1. monoclinic HfCu2Sr2Se5 (No. 12), (0 1 0)-oriented surface, 4.0 Å thick layer: DFT (r2SCAN) surface energy σ 0.43 J/m^2
2. SiSn (C2): hybrid DFT (HSE06) computed largest spacing between adjacent energy levels near the Fermi level 0.689 eV, computed ε(lowest unoccupied) − ε(highest occupied) 0.689 eV
3. monoclinic Co3Zr2Si5 (No. 15), neutral silicon antisite on the cobalt site (SiCo) (5-fold site), 40 atoms per supercell: hybrid DFT (HSE06) density of states N(E) averaged over approximately EF ± 0.4 eV 0.216 states/eV per atom, spin polarisation in the vicinity of the Fermi level 4.78 %, total spin moment per cell 2.119 Bohr magnetons, largest atomic spin magnetic moment 0.775 Bohr magnetons
4. LiAuP2 (Cc), neutral Li-on-P antisite (5-fold site), 32-atom cell: M06-2X (remark: doubtful) computed largest spacing between adjacent energy levels near the Fermi level 2.657 eV, computed ε(lowest unoccupied) − ε(highest occupied) 2.657 eV
5. NiAs-type CuSn, titanium-on-tin substitution (TiSn), on 1 of 16 sublattice sites: r2SCAN+D3(BJ) density of states N(E) averaged over approximately EF ± 0.4 eV 0.369 states/eV per atom, spin polarisation in the vicinity of the Fermi level 9.51 %, total spin moment per cell 1.578 Bohr magnetons, largest atomic spin magnetic moment 1.093 Bohr magnetons
6. β-Y2NCl3, iodine-on-chlorine substitution (ICl) (site 2 of 3), on 1 of 18 sublattice sites: hybrid DFT (HSE06) (remark: doubtful: it includes the strain energy of another functional's geometry) substitution energy E_sub 1.23 eV
7. GaAl5N4P2 (P3m1), neutral Ga interstitial, 36-atom cell, from the pure elements: PET-OMat-S (machine-learned potential) formation enthalpy 3.21 eV
8. trigonal PdIrBaO6 (No. 149): DFT (PBEsol) bulk modulus B 93 GPa